{"compound": "CH3-terminated Si(111) (one CH3 per surface Si atom)", "system": "C atom (in C2H4; bonded to 2 H and C, and to C of the surface) of reacted C2H4 (turned into C3H7 (with CH3 from the slab, on Si)), surface concentration Γ = 0.87 nm⁻²", "method": "r²SCAN+rVV10", "remark": "other products may be lower", "r(C-H) [angstrom]": 1.09, "length of the C–C bond [angstrom]": 1.52, "C–C bond length to the surface [angstrom]": 1.52, "height relative to the topmost heavy atom of the surface before adsorption [angstrom]": 1.1}
{"compound": "Ge(100)-(2×1), with one SH and one H on each dimer, and every SH on the same side of the row", "system": "C atom (in C2H5Zn; bonded to 2 H, C and Zn) of the adsorbed product of the step S-H* + ZnEt2 → S-ZnEt* + C2H6, coverage 0.78 per nm²", "method": "r²SCAN+rVV10", "remark": "the product may have lower forms", "r(C-H) [angstrom]": 1.10, "length of the C–C bond [angstrom]": 1.53, "r(C-Zn) [angstrom]": 1.95, "height relative to the topmost heavy atom of the surface before adsorption [angstrom]": 1.7}
{"compound": "bare θ-TaN(0001), ending in Ta", "system": "C atom (in C2H5O; bonded to 2 H, O and C) of reacted EtOH (split into C2H5O (on Ta) and H (on Ta)), surface concentration Γ = 1.12 nm⁻²", "method": "r²SCAN+rVV10", "remark": "the surface is metastable, as it has a lower form; other products may be lower", "r(C-H) [angstrom]": 1.09, "r(C-O) [angstrom]": 1.47, "length of the C–C bond [angstrom]": 1.50, "height relative to the topmost heavy atom of the surface before adsorption [angstrom]": 2.8}
{"compound": "α-cristobalite SiO2(101) with 4.9 single silanols per nm²", "system": "C atom (in C9H22O4V; bonded to 3 H and C; one of 6 alike) of the adsorbed product of the step O-H* + VO(OiPr)3 → O-V(OH)(OiPr)3*, coverage 0.61 per nm²", "method": "r²SCAN+rVV10", "remark": "the product may have lower forms", "r(C-H) [angstrom]": 1.09, "length of the C–C bond [angstrom]": 1.51, "height relative to the topmost heavy atom of the surface before adsorption [angstrom]": 2.5}
{"compound": "chlorinated α-Al2O3(0001), with 5.1 terminal Cl and 5.1 bridging OH per nm²", "system": "C atom (in C4H10AlO; bonded to H, O and 2 C) of the adsorbed product of the step O-H* + AlMe2(OiPr) → O-AlMe(OiPr)* + CH4, coverage 0.73 per nm²", "method": "r²SCAN+rVV10", "remark": "the product may have lower forms", "r(C-H) [angstrom]": 1.09, "r(C-O) [angstrom]": 1.47, "length of the C–C bond [angstrom]": 1.51, "height relative to the topmost heavy atom of the surface before adsorption [angstrom]": 0.7}
{"compound": "hydroxylated monoclinic HfO2(-111), with 2.3 terminal OH and 2.3 bridging OH per nm²", "system": "C atom (in C2H6ClSi; bonded to 3 H and Si; one of 2 alike) of reacted SiMe2Cl2 (split into C2H6ClSi (on Hf and O) and Cl (on Hf)), coverage 0.76 per nm²", "method": "r²SCAN+rVV10", "remark": "other products may be lower", "r(C-H) [angstrom]": 1.09, "r(C-Si) [angstrom]": 1.84, "height relative to the topmost heavy atom of the surface before adsorption [angstrom]": 2.7}
{"compound": "bare Ir(111) slab", "system": "C atom (bonded to H, 2 C and Hf) of intact adsorbed HfCp(NMe2)3, surface concentration Γ = 0.98 nm⁻²", "method": "r²SCAN+rVV10", "remark": "partly dissociated, with a bond stretched by over 18%", "r(C-H) [angstrom]": 1.09, "d_min(C–C) [angstrom]": 1.36, "largest bond length d(C–C) [angstrom]": 1.47, "r(C-Hf) [angstrom]": 2.83, "height relative to the topmost heavy atom of the surface before adsorption [angstrom]": 3.0}
{"compound": "bare Pt(111) slab", "system": "C atom (in C5H5Co; bonded to H, 2 C and Co; one of 5 alike) of the adsorbed product of the step Co(C5H5)(CO)* → Co(C5H5)* + CO* (earlier: CoCp(CO)2 dissociates at its bond to CO), surface concentration Γ = 0.94 nm⁻²", "method": "r²SCAN+rVV10", "remark": "the program warned about the relaxation's electronic state; the product may have lower forms", "r(C-H) [angstrom]": 1.08, "d_min(C–C) [angstrom]": 1.42, "largest bond length d(C–C) [angstrom]": 1.43, "r(C-Co) [angstrom]": 2.05, "height relative to the topmost heavy atom of the surface before adsorption [angstrom]": 3.5}